the gas-phase dissociative ionization e⁻ + ZnMe(SiH3) → Zn(SiH3) + CH3⁺ + 2 e⁻ was studied in CCSD(T)//ωB97X-D3(BJ) (remark: not checked against measurements), where its thermochemical threshold energy at 0 K equals 12.92 eV.